1. monoclinic TlHF2 (C2/m): GGA-PBEsol lattice constant a 7.330 Å, lattice constant b 4.244 Å, lattice constant c 5.485 Å, density 5.285 g/cm³, mean distance to the nearest neighbour 1.554 Å, mean distance from Tl to its 6 nearest neighbours 2.776 Å
2. Ti4NbN4 (I4/m), (100) surface, 6.7 Å film: HSE03 computed band gap 0.00 eV
3. K6CuSi2O8 (P-1), P substituting for O (site 4 of 4), 1 in 16: PBEsol+DMFT largest lasting moment of a d shell in the paramagnet 0.814 μB, largest instantaneous moment of a d shell 0.925 μB
4. orthorhombic NbRh (Pmma), point defect In_Nb (site 1 of 2), sublattice concentration 1/12: HSE density of states within about 0.4 eV of the Fermi level 0.656 states/eV per atom
5. monoclinic SnPt15Al8 (Cm): HISS density of states within about 0.4 eV of the Fermi level 0.207 states/eV per atom
6. triclinic Ag2HPS4 (P1): GGA-PBEsol bulk modulus 32 GPa
7. (1 0 0)-oriented orthorhombic BaSr2Pd2 surface (Cmc21), film thickness 6.7 Å: SevenNet-0 (machine-learned potential) surface energy 0.35 J/m2
8. FeTaTe3 (P21/m), sheet, 2 layers: BEEF-vdW magnetic moment 0.38 μB/atom